First-principles data

InSbSeTe2 [R3m] (at 6 GPa) was studied in r2SCAN+D3(BJ), where its reflectance at 589 nm equals 53.78 %, its refractive index at 589 nm equals 4.402, its extinction coefficient at 589 nm equals 2.986, its refractive index at 193 nm equals 1.380 and its extinction coefficient at 193 nm equals 1.827.

BeHg3Se2Te2 [Pmm2] was studied in r²SCAN, where its reflectance at 589 nm equals 32.02 %, its refractive index at 589 nm equals 3.349, its refractive index at 193 nm equals 1.831 and its extinction coefficient at 193 nm equals 1.919.

Mg4Pt2GaSn [P-6m2] was studied in r²SCAN, where its reflectance at 589 nm equals 49.56 %, its refractive index at 589 nm equals 2.833, its extinction coefficient at 589 nm equals 2.788, its refractive index at 193 nm equals 1.302 and its extinction coefficient at 193 nm equals 1.755.

Within GGA-PBEsol, NbAl3 [Pmm2] is found to have a reflectance at 589 nm of 55.88 %, a refractive index at 589 nm of 4.673, an extinction coefficient at 589 nm of 3.192, a refractive index at 193 nm of 0.772 and an extinction coefficient at 193 nm of 2.788.

Hf6PtAl2 [P-62m] was studied in rSCAN, where its reflectance at 589 nm equals 49.44 %, its refractive index at 589 nm equals 3.814, its extinction coefficient at 589 nm equals 2.645, its refractive index at 193 nm equals 1.617 and its extinction coefficient at 193 nm equals 1.958.

Within TASK, MgCu2ZnO4 [Pmm2] (remark: doubtful) is found to have a reflectance at 589 nm of 12.38 %, a refractive index at 589 nm of 1.790, an extinction coefficient at 589 nm of 0.623, a refractive index at 193 nm of 1.701 and an extinction coefficient at 193 nm of 0.863.

Within G0W0+BSE, Pb2YSbO6 [Fm-3m] (constrained to the Ba2YSbO6 lattice) is found to have a reflectance at 589 nm of 22.86 % and a refractive index at 589 nm of 2.832.

Within GGA-PBEsol, Mo2FeB2 [P4/mbm] (+1.6% biaxial strain in the (110) plane) is found to have a reflectance at 589 nm of 58.75 %, a refractive index at 589 nm of 3.687, an extinction coefficient at 589 nm of 3.712, a refractive index at 193 nm of 1.675 and an extinction coefficient at 193 nm of 2.685.

Rb2Ga2PbSn [P4mm] was studied in GGA-PBEsol (remark: doubtful), where its reflectance at 589 nm equals 37.20 % and its extinction coefficient at 589 nm equals 1.779.

SrNbF6 [Fm-3m] (-2.4% uniaxial strain parallel to [110]) was studied in r²SCAN, where its reflectance at 589 nm equals 2.758 %, its refractive index at 589 nm equals 1.398, its extinction coefficient at 589 nm equals 0.003, its refractive index at 193 nm equals 1.727 and its extinction coefficient at 193 nm equals 0.005.

Within SOGGA11, CuAuAgIn [Pmm2] is found to have a reflectance at 589 nm of 59.08 %, an extinction coefficient at 589 nm of 3.069, a refractive index at 193 nm of 1.128 and an extinction coefficient at 193 nm of 1.500.

Within r²SCAN, Cu2Bi2O7 [C2/m] is found to have a reflectance at 589 nm of 27.65 %, a refractive index at 589 nm of 2.547, an extinction coefficient at 589 nm of 1.225, a refractive index at 193 nm of 1.775 and an extinction coefficient at 193 nm of 0.603.

Within GGA-PBEsol, TaW5Mo4 [P4/mmm] (ε_biax = +3% in the (001) plane, all other strains zero) is found to have a reflectance at 589 nm of 57.88 %, a refractive index at 589 nm of 3.893, an extinction coefficient at 589 nm of 3.610, a refractive index at 193 nm of 0.945 and an extinction coefficient at 193 nm of 2.982.

Within AM05, PdPb [Pnma] is found to have a reflectance at 589 nm of 63.70 %, a refractive index at 589 nm of 2.440, an extinction coefficient at 589 nm of 3.879, a refractive index at 193 nm of 1.048 and an extinction coefficient at 193 nm of 1.877.

Within r²SCAN, ScHfGa4 [F-43m] (constrained to the ScHfAl4 lattice) is found to have a reflectance at 589 nm of 62.09 %, a refractive index at 589 nm of 4.607, an extinction coefficient at 589 nm of 4.143, a refractive index at 193 nm of 0.951 and an extinction coefficient at 193 nm of 2.658.

Ag2HgGeSe4 [Pmn21] was studied in r²SCAN, where its reflectance at 589 nm equals 29.30 %, its refractive index at 589 nm equals 3.229, its extinction coefficient at 589 nm equals 0.619, its refractive index at 193 nm equals 2.133 and its extinction coefficient at 193 nm equals 1.725.